[LAK] O interstitial in a TiN(001)-electroded amorphous Ta2O5 stack with 5.2 extra O atoms per nm² of area, interface #2, 1.8 Å from the electrode's outermost atomic layer, 8.6×10¹³/cm² (remark: one site in one model; includes another atom's leaving its site): number of Bader electrons that the electrode gains from the defect = -1.40, Bader charge of the O atom = -1.07 e
[r2SCAN] β-Ga2O3 [C2/m, monoclinic], C at the O position adjacent to Mg at the Ga position (C_O–Mg_Ga), charge +2, at a 6-fold site of Ga and a 3-fold site of O, C1 symmetry, atom: the defect's C, with 2 O and 1 Ga as neighbours: single-atom (Einstein) wavenumber (stiffest axis, with all other atoms held) = 932 cm-1, single-atom (Einstein) wavenumber (middle axis, with all other atoms held) = 817 cm-1, single-atom (Einstein) wavenumber (softest axis, with all other atoms held) = 485 cm-1
[r²SCAN ΔSCF on r²SCAN+rVV10 geometries] non-crystalline InGaZnO4 carrying 6.9 OH per nm² of surface, C atom (bonded to 3 H and Si; one of 2 alike) of intact adsorbed SiMe2(NMe2)2, adsorption density 0.86 nm⁻² (remark: not checked against measurements; one small patch, and a learned potential made the glass; the surface is metastable, as it has a lower form; a bond of the surface opens): core-level C 1s binding-energy shift (relative to C bonded to 3 H and Si in gaseous SiMe2(NMe2)2) = -0.48 eV, initial-state part of the C 1s shift (relative to C bonded to 3 H and Si in gaseous SiMe2(NMe2)2) = 0.39 eV, final-state (screening) part of the C 1s shift (relative to C bonded to 3 H and Si in gaseous SiMe2(NMe2)2) = -0.87 eV
[transition-state theory on r²SCAN+rVV10] bare Ru(0001), reaction Hf(NMe2)4 → C8H23HfN4* + H* (by C-H scission; Hf(NMe2)4 = tetrakis(dimethylamido)hafnium) at a full inhibitor layer of butanethiol (bound by BuSH → C4H9S* + ½ H2; 5.7 per nm²), less one molecule per cell,, 1.57 nm² cell, gas at 10 Pa (remark: not checked against measurements; an unconfirmed saddle; with estimated vibrations): Arrhenius activation energy of the reaction from the adsorbed state (250 °C) = 2.01 eV, log10 of the prefactor of the reaction from the adsorbed state in s⁻¹ (250 °C) = 8.6, log10 of the rate constant of the reaction from the adsorbed state in s⁻¹ (250 °C) = -10.7, log10 of the reaction probability per collision (250 °C) = -24.5
[HSE06] monoclinic ZrO2 [P21/c], Os on Zr's site, net spin 2 μB at charge 0 and 1 μB at charge -1 (remark: such values missed their lab check): emission width at 0 K (electron capture at charge 0) = 0.52 eV
[r²SCAN+rVV10] AlCl3 adsorbate on the unpassivated Ta-terminated θ-TaN(0001) surface, 1.12 intact molecules per nm² (remark: this method missed its lab check; counts from the monomer, though the vapour can be largely dimers; the surface is metastable, as it has a lower form; at best metastable, as a reacted form is lower in r2SCAN+rVV10): adsorption energy (negative if bound) = -2.93 eV
[r2SCAN] amorphous In-Ga mixed oxide with a molar In-to-Ga ratio of 2:1, In atom (bonded to 6 O at 2.10 to 2.29 Å), no defects, quench #2 (remark: such values missed their lab check, which had only other elements; a learned potential made the glass; the sign means little, as η is near 1): quadrupole coupling C_Q of ¹¹⁵In = 132 MHz, field-gradient asymmetry η = 0.97
[PBEsol + non-self-consistent spin-orbit coupling on rescaled r²SCAN geometries] TaP [I4_1md, tetragonal], freestanding 0.49-nm-diameter nanowire oriented along the [100] direction, wire stoichiometry Ta2P2, 4 atoms in the 1D unit cell, temperature 300 K, axial current flow (remark: not checked against measurements): ballistic conductance (Fermi level shifted by -0.2 eV) = 2.06 G₀, ballistic conductance (Fermi level shifted by -0.1 eV) = 2.29 G₀, ballistic conductance (Fermi level shifted by +0.1 eV) = 0.966 G₀, ballistic conductance (Fermi level shifted by +0.2 eV) = 1.01 G₀
[LAK on r²SCAN geometries] a-In–Ga–Zn–O with cation ratio In:Ga:Zn = 3:1:2, Zn atom (neighbours O at 2.05, 2.11, 2.18, 2.23 and 2.26 Å; H at 1.80 Å; nearest metal Zn at 2.86 Å; 1.77 Å from the defect) at an O vacancy holding one H (charge +1; as H on metal; the missing O was bonded to 2 In and 2 Zn; nearest metals Zn at 1.8 Å, In at 2.1 Å, In at 2.5 Å, Zn at 2.6 Å and In at 3.1 Å) (remark: such values missed their lab check; a learned potential made the glass; the sign means little, as η is near 1): quadrupole coupling C_Q of ⁶⁷Zn = 10.1 MHz, field-gradient asymmetry η = 0.97
[r²SCAN with HSE06 band edges] rhombohedral YOF [R-3m, rhombohedral], Mg in an interstitial position (Mg_i), under the most favourable growth conditions for the dopant, Δμ_Mg = 0 eV relative to the elemental phase (remark: a lower state may be missing; not checked against measurements): formation energy with Fermi level at valence band top (charge +2) = -6.25 eV, formation energy with Fermi level in mid gap = 0.39 eV
[scalar-relativistic r²SCAN] sulfur–mercury neutral-atom pair in isolation, different orbitals for different spins, lowest state found: expectation value of S² (0.7 Å apart) = 0.32, expectation value of S² (0.8 Å apart) = 0.00, expectation value of S² (0.9 Å apart) = 0.00, expectation value of S² (1 Å apart) = 0.00, expectation value of S² (1.1 Å apart) = 0.00, expectation value of S² (1.2 Å apart) = 0.00
[RPBE + defect scattering theory] RuSi [Pm-3m, cubic], F in an interstitial position (F_i) (remark: not checked against measurements; may not be converged with the cell's size; a host atom left its site as it relaxed): residual resistivity in the dilute limit = 5.85 μΩ cm per at.%
[rev-vdW-DF2] SiH2Cl adsorbate on the Si termination of CoSi2(111) with an existing CH2CHCH2 adlayer (6.3 CH2CHCH2 nm⁻²), supercell area of 1.12 nm² (remark: the surface itself rearranges; the layer rearranges into a higher form than its reference, and a lower one may exist; the search may have missed a lower arrangement of the layer): shortest bond from adsorbate Si to surface Co = 2.21 Å, shortest bond from adsorbate Si to surface Si = 2.44 Å, shortest bond from adsorbate H to surface Si = 1.62 Å, longest Si-H bond length within the adsorbate = 1.77 Å, Si-Cl bond length within the adsorbate = 2.13 Å
[RPBE//rev-vdW-DF2] Si2H6 adsorbed on Rh(111) precovered with 1.9 acac per nm², 1.57 nm² cell, acac: acetylacetonate (remark: the same calculation in rev-vdW-DF2 missed its lab check on clean surfaces; an adsorbed state may be short-lived; only a state on top of the layer, and a chemisorbed one may have been missed; it may split as it lands): adsorption energy (negative if bound) = 0.26 eV
[r²SCAN+rVV10] P42/nmc-phase HfO2 whose cation sites are 12.5% Y and whose O sites are 3.12% vacant, the vacancies compensating the dopant, coherent with the (111) plane of the polar phase at +2% biaxial strain, in its own most stable orientation, one SQS supercell (Hf28Y4O62) (remark: not checked against measurements; the tetragonal cell is distorted, and is tetragonal only on average): mean optical permittivity = 4.60
[HSE06 on r²SCAN geometries] amorphous In-Ga-Zn oxide (In:Ga:Zn = 1:1:4), Ga atom (bonded to 4 O; 3.41 Å from the defect) at an O vacancy holding one H (charge -1; as H on metal; the missing O was bonded to 4 Zn; nearest metals Zn at 1.9 Å, Zn at 2.1 Å, Zn at 2.1 Å, Zn at 2.8 Å and Zn at 3.0 Å) (remark: such values missed their lab check; a learned potential made the glass; it may ionize in a larger cell; metals trap two of the electrons, and in HSE06 such forms are almost never as stable as charge +1): quadrupole coupling C_Q of ⁷¹Ga = -15.3 MHz
[scalar-relativistic Hartree-Fock] an isolated pair of neutral B and Se atoms, lowest electronic state found, head-on collision, by centre-of-mass energy (remark: not checked against measurements): distance of closest approach (at 1000 eV) = 0.3533 Å, distance of closest approach (at 3000 eV) = 0.2112 Å
[r²SCAN+rVV10] isolated Ru_ad on Cl:Si(100)-(2×1) (one Si–Cl bond per dimer atom), not restricted to non-reactive adsorption (remark: this method missed its lab check; an atom lies within the surface; it reacts with the surface, and a lower structure may well be missing): binding energy against the free atom (positive if bound) = 4.65 eV
[r²SCAN + Boltzmann transport with a constant relaxation time] CoReB [Pnma, orthorhombic], r2SCAN-optimized geometry with lattice parameters b < a < c (remark: this method missed its lab check on Hall coefficients for a constant mean free path; a component's sign depends on the scattering that is assumed; so anisotropic that a polycrystal's value can lie far from the mean): ordinary weak-field Hall coefficient at 295 K (negative if electron-like) (field along a) = 0.126 ×10⁻¹⁰ m³/C, ordinary weak-field Hall coefficient at 295 K (negative if electron-like) (field along b) = -3.36 ×10⁻¹⁰ m³/C, ordinary weak-field Hall coefficient at 295 K (negative if electron-like) (field along c) = 1.85 ×10⁻¹⁰ m³/C, ordinary weak-field Hall coefficient at 295 K (negative if electron-like) (averaged over directions) = -0.462 ×10⁻¹⁰ m³/C
[HSE06 on r²SCAN+rVV10 geometries] a free-standing (100) film of 6 cation layers cut from polar orthorhombic (Pca21) HfO2, polar axis c, with 4 H2O taken up on each face per 25 Å² cell (remark: not checked against measurements; some molecules are loosely bound and turn easily; sensitive to the arrangement of H): magnitude of the difference between its faces' vacuum levels = 0.01 eV, change in ionisation energy from the bare film (from the bulk band edge, mean of both faces) = -2.40 eV
[LC-ωPBE-D3(BJ)/SMD//B3LYP-D4] Si-O bond breaking (Hf silicate cluster: Si(OH)3-OHf(OH)3, etchant: HF + H3O⁺, solvent: water), associative mechanism, not the lowest pathway located, 3 additional explicit waters, preformed etchant complex at 1 mol/L (remark: this method missed its lab check; the metal has fewer neighbors than in many solids, so may react far more easily than its film; the metal may hold too few waters; forms with a further bridge, which can be much lower, were left out): Gibbs energy barrier at 25 °C (largest rise from the reactants or any minimum reached first) = 71.4 kJ/mol
[RPBE + dilute-defect thermodynamics] Pt2Si [I4/mmm], interstitial Pt (remark: not checked against measurements; may depend on the cell's size): effective formation energy at low temperature (stoichiometric crystal) = 2.59 eV
[HSE06-D3//r²SCAN+rVV10] H2O2 adsorbed on amorphous Si3N4 with 4.3 NH2 and 4.3 NH per nm², coverage 0.86 per nm², intact (remark: not checked against measurements; one small patch, and a learned potential made the glass; the surface is metastable, as it has a lower form): adsorption energy (negative if bound) = -0.98 eV
[r²SCAN+rVV10] scandium-doped wurtzite GaN (16.7% of cation sites), (0001)-oriented film at +3% biaxial strain, single Ga40Sc8N48 special quasirandom structure, monodomain (remark: not checked against measurements): piezoelectric constant e33 = 1.91 C/m², piezoelectric constant e31 = -0.27 C/m², piezoelectric constant e15 = -0.12 C/m², piezoelectric constant e31,f of a clamped film = -1.06 C/m²
[RPBE//rev-vdW-DF2] dissociation step I2* → 2I* on the silicon-terminated (011) surface of PtSi (indexed with b < a < c) (remark: no saddle, as the path falls straight to the products; a reactant or product has no intact minimum): energy of the proposed path's top relative to the gas-phase reactant = -1.65 eV
[HSE06 (relaxed in HSE06)] N-for-O substitution in amorphous Ga-Zn oxide with 2 Ga to every 1 Zn, in place of an O atom that had two Ga neighbors at 1.82 and 1.84 Å and one Zn neighbor at 1.95 Å (remark: a learned potential made the glass; not checked against measurements, and a related check on crystals missed; the RPA puts such levels lower in energy; one site in one model): transition level below conduction band (+1/-1) = 1.30 eV
[ωB97M-V//ωB97X-D3(BJ)] gaseous GeCl2(OtBu), name: (tert-butoxo)dichlorogermanium (remark: not checked against measurements): vertical ionization energy = 8.90 eV, vertical electron affinity = 2.40 eV, adiabatic electron affinity = 3.48 eV, anion vertical detachment energy = 4.31 eV
[ωB97M-V/SMD//B3LYP-D4] fourth intermediate in the aqueous cleavage of the Si-N bond of Si(NH2)3-N(SiH3)2 (a cluster model of silicon nitride) by HF with H3O⁺, 3 further explicit waters, etchant at 1 mol/L, its parts already together, associative path; at this point: adduct: Si-N Wiberg bond order (bond to the leaving group) = 0.63, intrinsic atomic orbital charge on the central Si = 1.77 e, intrinsic atomic orbital charge on the leaving N = -1.32 e
[RPBE//rev-vdW-DF2] bond scission of adsorbed CH3NH2 that gives CH3NH* and H* on tungsten (110): activation barrier from the adsorbed reactant = 1.00 eV, energy of the transition state relative to the gas-phase reactant = 0.23 eV
[transition-state theory on ωB97M-V//r²SCAN+rVV10] amorphous Al2O3 with 7.2 OH per nm², imidazole adsorbed, 1.11 nm² cell (remark: not checked against measurements; one patch of a glass that a learned potential made; the slab has a lower form): Arrhenius activation energy of molecular desorption (250 °C) = 1.46 eV, log10 of the rate constant of molecular desorption in s⁻¹ (150 °C) = -0.1, log10 of the rate constant of molecular desorption in s⁻¹ (250 °C) = 3.2, log10 of the rate constant of molecular desorption in s⁻¹ (350 °C) = 5.5, log10 of the rate constant of molecular desorption in s⁻¹ (450 °C) = 7.1
[scalar-relativistic CCSD(T)] titanium–copper neutral-atom pair in isolation, lowest electronic state found, relative to the separated-atom limit (remark: not checked against measurements; less sure, as one determinant describes the pair poorly): interaction energy (1.2 Å apart) = 28.19 eV, interaction energy (1.3 Å apart) = 17.54 eV, interaction energy (1.4 Å apart) = 10.96 eV, interaction energy (1.5 Å apart) = 6.846 eV, interaction energy (1.6 Å apart) = 4.224 eV, interaction energy (2 Å apart) = -0.399 eV
[r²SCAN+rVV10] HfCp(NMe2)3 adsorbed on bare NiSi(010), in the setting Pnma, whose b is the shortest axis, 0.44 intact molecules per nm² (remark: the thin slab distorts; the surface is metastable, as it has a lower form): net Bader charge on the adsorbate = -0.07 e, work function change on adsorption = -1.14 eV